First-principles data

amorphous In-Ga oxide (In:Ga = 3:1), O atom (bonded to 4 In; to 3 In and 1 Ga without the defect; 3.07 Å from the defect) at an O vacancy holding one H (charge -1; as H on metal; the missing O was bonded to 4 In; nearest metals Ga at 1.6 Å, In at 2.2 Å, In at 2.3 Å, In at 2.6 Å and In at 3.7 Å) by r2SCAN (remark: not checked against measurements; a learned potential made the glass; it may ionize in a larger cell; metals trap two of the electrons, and in HSE06 such forms are almost never as stable as charge +1; without the cell's charged background, about 0.2 eV higher per unit of positive charge; with the core hole its sign may differ) -> initial-state O 1s binding-energy shift (relative to its element's mean in the defect-free film) -0.17 eV, initial-state O 1s binding-energy shift (relative to the same atom without the defect) -0.20 eV
hydroxylated monoclinic HfO2(-111), with 2.3 terminal OH and 2.3 bridging OH per nm², surface O atom (bonded to 3 Hf, and to Hf of the adsorbate; 1.2 Å below the adsorbate-free surface's top heavy atom) beside the adsorbed product of the step O-H* + Hf(OtBu)4 → O-Hf(OtBu)3* + tBuOH, coverage 0.76 per nm² by r²SCAN on r²SCAN+rVV10 geometries (remark: the product may have lower forms) -> Bader charge of O (ground state) -1.36 e, Bader charge of O (with the core hole, counting its charge) -0.83 e
gas-phase dissociative electron attachment e⁻ + HfCl3(NEt2) → HfCl3 + NEt2⁻ by ωB97M-V//ωB97X-D3(BJ) (remark: not checked against measurements) -> thermochemical threshold energy at 0 K 3.56 eV
nitrided SiO2 on 4H-SiC(11-20), C atom (bonded to 1 H at 1.08 Å and 3 Si at 1.85 to 1.89 Å; bonded to the added H; 2.2 Å into the 4H-SiC from the interface) at a Si vacancy with added 4 H (charge 0; 1.9 Å into the 4H-SiC from the interface) in a stack by HSE06 ΔSCF (remark: atoms' shifts narrowly missed their lab check; one small model of the interface) -> core-level C 1s binding-energy shift (relative to the mean line inside the 4H-SiC without the defect) 0.11 eV
gas-phase oxidative addition of HCl to NiCl₂ to form NiHCl₃ by PBE0-D3(BJ)//ωB97X-D3(BJ) (remark: the same calculation in ωB97M-V missed its lab check on transition metals' reaction enthalpies; a species has a lower, rearranged form) -> reaction enthalpy at 298 K 206.7 kJ/mol
HNMe2 adsorbed on Ge(100)-(2×1), with one Cl on each dimer atom, coverage 0.78 per nm², intact by r²SCAN+rVV10 -> shortest bond from adsorbate N to surface Ge 2.09 Å, shortest hydrogen bond (N-H···Cl, from the adsorbate's H to the acceptor) 2.41 Å, largest change in C-N bond length on adsorption 0.030 Å, largest change in C-H bond length on adsorption -0.012 Å, largest change in N-H bond length on adsorption 0.012 Å
aluminum nitride (AlN), Al-site Zr, net spin 1 μB at charge 0 and 2 μB at charge -1 by r²SCAN + one-dimensional multiphonon theory with HSE06 coupling (remark: depends on where the coupling is taken; such values missed their lab check badly, and real capture can be far faster) -> direct multiphonon capture cross-section at 300 K (electron capture at charge 0) 7.4e-19 cm²
WSi2 (I4/mmm), free-standing 0.68 nm thick (110) film, 3 atomic layers, with 5.6 N atoms/nm² adsorbed in an ordered layer on the top face, 300 K, current along [1-1-1] by PBEsol on rescaled r²SCAN geometries (remark: not checked against measurements) -> ballistic conductance per width 6.62 G₀/nm, ballistic conductance per cross-sectional area 0.753 ×10¹⁵ S/m², ratio to the bulk's ballistic conductance per area 4.49, ratio to the bulk's conductivity (at the same constant relaxation time) 2.08, ratio to the clean film's ballistic conductance (along the same crystal direction) 0.897
the aqueous cleavage of the Ge-Ge bond of Ge(GeH3)(OH)2-GeH3 (a cluster model of germanium) by water (helped by F⁻), 3 further explicit waters, etchant at 1 mol/L, direct path with no adduct by LC-ωPBE-D3(BJ)/SMD//B3LYP-D4 (remark: this method missed its lab check; in ωB97M-V/SMD it lies below a neighboring minimum, so is no barrier from that side) -> Gibbs energy of the second transition state relative to the separated reactants (H transfer, 25 °C) 130.2 kJ/mol
amorphous 1:3:6 indium-gallium-zinc oxide, Ga atom (bonded to 4 O; 3.42 Å from the defect) at an O vacancy (charge 0; the missing O was bonded to 2 Ga and 1 Zn; nearest metals Ga at 1.3 Å, Ga at 1.7 Å, Zn at 2.3 Å, Ga at 3.1 Å and Zn at 3.1 Å) by r2SCAN (remark: such values missed their lab check; a learned potential made the glass) -> quadrupole coupling C_Q of ⁷¹Ga -11.7 MHz, field-gradient asymmetry η 0.86
wz-AlN with a cation-site Lu concentration of 33.3%, (0001) film at +3% biaxial strain, one quasi-random Al32Lu16N48 cell, single domain by LDA (remark: not checked against measurements) -> elastic constant C11 260 GPa, elastic constant C12 127 GPa, elastic constant C13 127 GPa, elastic constant C33 169 GPa, elastic constant C44 107 GPa
low-density amorphous InGaZnO₄ (5.53 g/cm³), O atom (bonded to 2 In and 2 Zn; 2.58 Å from the defect) at an O vacancy holding two H (charge 0; as two H on metals; the missing O was bonded to 2 In and 2 Zn; nearest metals In at 2.0 Å, Zn at 2.2 Å, In at 2.3 Å, Zn at 2.5 Å and Zn at 3.5 Å) by HSE06 on r²SCAN geometries (remark: such values missed their lab check; a learned potential made the glass) -> quadrupole coupling C_Q of ¹⁷O 1.97 MHz
the gas-phase ion-pair formation e⁻ + BBr → B⁺ + Br⁻ + e⁻ by B2GP-PLYP-D3(BJ)//ωB97X-D3(BJ) (remark: not checked against measurements) -> thermochemical threshold energy at 0 K 9.50 eV
4-layer WSe₂ slab with the stacking sequence AbA BcB AbA BcB, sites lettered from the bottom, anions in capitals, in an applied vertical field D/ε0, positive upward, atoms held fixed, steps are vacuum above minus below, without the applied field's own drop by r²SCAN+rVV10 (remark: not checked against measurements) -> electrostatic potential step at 2 V/nm 4392.1 mV
gaseous OsOF3⁻, singlet, anion of: trifluorooxoosmium by ωB97X-D3(BJ) -> zero-point energy 0.230 eV, lowest harmonic wavenumber 71 cm-1, highest harmonic wavenumber 1035 cm-1
trigonal Ni₂In₃ (#164) by PBEsol (remark: not checked against measurements) -> ballistic conductance per area (across the (0001) plane) 0.446 ×10¹⁵ S/m², ballistic conductance per area (across the (10-10) plane) 0.571 ×10¹⁵ S/m², ballistic conductance per area (across the (11-20) plane) 0.557 ×10¹⁵ S/m², ballistic conductance per area (across the (10-11) plane) 0.544 ×10¹⁵ S/m², ballistic conductance per area (mean over all planes) 0.533 ×10¹⁵ S/m²
5-cation-layer brookite TiO₂(210) slab in vacuum, indexed on a 9.2 × 5.4 × 5.1 Å cell, bare by r²SCAN+rVV10 (remark: not checked against measurements; the k-mesh can miss a band edge) -> ionisation energy (mean of both faces) 7.53 eV, electron affinity (mean of both faces) 4.88 eV, computed band gap (counting any surface states) 2.65 eV
ferroelectric lithium tantalate, Li-site B, in the growth that favours it most, with chemical potentials relative to the elements of -0.62 eV for B and -1.74 eV for Li by r²SCAN with HSE06 band edges (remark: not checked against measurements) -> formation energy with Fermi level at valence band top (charge +2) -6.34 eV, formation energy with Fermi level at valence band top (charge 0) 3.63 eV, formation energy with Fermi level in mid gap -0.91 eV
aluminum arsenide (AlAs), Al-site Pd by G₀W₀@r²SCAN + r²SCAN relaxation energies (remark: less sure for a partly filled d or f shell; not converged with the cell's size; not checked against measurements) -> transition level above valence band (+1/0) 0.65 eV
Si(100)-(2×1), with one H on each dimer atom, then modified (H replaced by F: 0.8 per nm²), recoil ejection of SiF from the surface, kick along the outward normal to the group SiF as a whole, which has 3 Si-Si bonds to the surface and whose Si lies 1.51 Å below the highest atom, 1.18 nm² cell at 0 K, one trajectory after a recoil of 8.685 eV by r²SCAN molecular dynamics -> rise of the SiF (at 8.8 fs) 0.51 Å, rise of the SiF (at 19.3 fs) 1.06 Å, rise of the SiF (at 31.3 fs) 1.56 Å, rise of the SiF (at 44.8 fs) 2.02 Å, rise of the SiF (at 61.3 fs) 2.52 Å, rise of the SiF (at 80.8 fs) 3.02 Å
amorphous Si3N4 with 4.3 NH2 and 4.3 NH per nm², etch step (*N)2SiF2 + HF(g) + NH3(g) → (*N)SiF3 + *NH + NH3(g) (HF breaking the Si-N back bond, with NH3 as the proton's relay; once the site has reacted with 1 HF), at the Si that starts bonded to F at 1.59, F at 1.61, N at 1.73 and N at 1.75 Å, whose 1.75 Å bond breaks, 1.16 nm² cell by transition-state theory on RPBE//r²SCAN+rVV10 (remark: r2SCAN+rVV10 missed its lab check on barriers; a lower path may exist; its edge-sharing tetrahedra may be unusually reactive; one patch of a glass that a learned potential made; one site of one small amorphous model; the surface is metastable, as it has a lower form) -> log10 of the rate constant of crossing the barrier in s⁻¹ (from the adsorbed state, 25 °C) -19.0, log10 of the rate constant of crossing the barrier in s⁻¹ (from the adsorbed state, 250 °C) -6.3, log10 of the rate constant of crossing the barrier in s⁻¹ (from the adsorbed state, 600 °C) 0.4
amorphous SiO2 with 4.1 Si-CH3 per nm², etch step (*O)2Si(CH3)2 + HCl(g) → (*O)2SiCl(CH3) + CH4(g) (HCl replacing CH3), at the Si that starts bonded to O at 1.64, O at 1.65, C at 1.84 and C at 1.85 Å, whose 1.84 Å bond breaks, 1.45 nm² cell by HSE06-D3(BJ)//r²SCAN+rVV10 with a ωB97M-V cluster correction (remark: not checked against measurements; may include the release of crowding strain; one patch of a glass that a learned potential made; one site of one small amorphous model) -> reaction energy (from the separated reactants to the separated products) -1.27 eV, reaction energy (from the separated reactants to the adsorbed products, before desorption) -1.52 eV, desorption energy of the gaseous product 0.24 eV
clean Ru(0001), reaction Ru(EtCp)(dmpd) → C14H19Ru* + H* (by C-H scission; Ru(EtCp)(dmpd) = (2,4-dimethylpentadienyl)(ethylcyclopentadienyl)ruthenium) at a full inhibitor layer of pyridine (bound by pyridine → pyridine*; 2.5 per nm²), less one molecule per cell,, 1.57 nm² cell by r²SCAN+rVV10 (remark: an unconfirmed saddle) -> Bader charge of the reacting Ru atom at the transition state 0.06 e, Bader charge of the reacting C atom at the transition state -0.12 e, Bader charge of the reacting H atom at the transition state 0.00 e
Be-substituted rocksalt MgO (6 Be_Mg per 16-f.u. cell), lowest arrangement found, stress-free by PBEsol (remark: not checked against measurements; the rock-salt cell is probably only metastable; the rock-salt cell is far from its ideal form) -> energy relative to 0.625 rock-salt MgO + 0.375 wurtzite BeO 311.3 meV per formula unit
gas-phase oxidative addition of H₂ to Co(CH₂CHCH₂)(CO)₂ to form CoH₂(CH₂CHCH₂)(CO)₂ by r²SCAN-D4//ωB97X-D3(BJ) (remark: the same calculation in ωB97M-V missed its lab check on activation energies) -> transition-state enthalpy at 298 K (relative to the separated reactants, singlet path, step 2 of 2) 11.2 kJ/mol
reaction SiC* → C* + Si* on Si-terminated CoSi2(111) by harmonic transition-state theory on optB88-vdW//rev-vdW-DF2 (remark: the same calculation in rev-vdW-DF2 missed its lab check on barriers; the surface itself rearranges) -> log10 of the backward rate constant in s⁻¹ (300 °C, per site at unit coverages) 8.0
gaseous OCH2CF3⁺, rearranged, cation of: 2,2,2-trifluoroethoxyl radical by ωB97M-V//ωB97X-D3(BJ) -> ground-state spin multiplicity 1
amorphous 2:1:3 indium-gallium-zinc oxide, O atom (neighbours Ga at 1.78 Å (which has 3 O), Zn at 2.08 Å (4 O), In at 2.15 Å (5 O); 3.0 Å from the defect) at an O vacancy (charge +1; the missing O was bonded to 2 In, 1 Ga and 1 Zn; nearest metals In at 2.4 Å, In at 2.4 Å, Zn at 2.5 Å, Ga at 2.7 Å and Ga at 3.2 Å) by HSE06 on r²SCAN geometries (remark: a learned potential made the glass; it may ionize in a larger cell; this form is never the stable one in HSE06) -> net s spin on the atom (in its PAW sphere) 0.005 electrons, net p spin on the atom (in its PAW sphere) 0.058 electrons
antipolar orthorhombic (Pbca) ZrO₂ doped with 3.12 cat.% Sr, charge-compensated by oxygen vacancies on 1.56% of the O sites, clamped to the polar phase's (111) plane at +3% biaxial strain, in its own lowest orientation, one quasi-random Zr31SrO63 cell by r²SCAN+rVV10 (remark: not checked against measurements) -> shortest edge of the pseudocubic cell 5.126 Å, middle edge of the pseudocubic cell 5.165 Å, longest edge of the pseudocubic cell 5.339 Å
gas-phase addition of HCl to WOCl₄ to form W(OH)Cl₅ by CCSD(T)//ωB97X-D3(BJ) (remark: not checked against measurements; its basis overbinds saddles with such heavy atoms, so the barrier is probably too low) -> activation enthalpy at 298 K (from separated reactants, singlet path) 95.7 kJ/mol
gallium nitride (GaN), N-site Ge, charge +1, spin 1, about C3v symmetry, nucleus: Ga with 4 N at 1.94 to 1.97 Å, 3.69 Å from the atom with the most spin, mean of 6 alike by DD-PBE0 on HSE06 geometries (remark: the isotropic part lacks core polarization) -> isotropic ⁶⁹Ga hyperfine coupling a -4.07 MHz, axial ⁶⁹Ga hyperfine coupling b (A∥ = a + 2b) 0.24 MHz
interstitial H near the interface of amorphous Al2O3 on amorphous In3GaZn2O8, 0.2 Å into the amorphous Al2O3 from interface 2, bonded to 1 O at charge +1, bonded to 1 Ga at charge -1, Fermi level at the VBM of amorphous In3GaZn2O8, against H2 molecules by r2SCAN (remark: one site in one model; not checked against measurements) -> formation energy (charge -1) 2.94 eV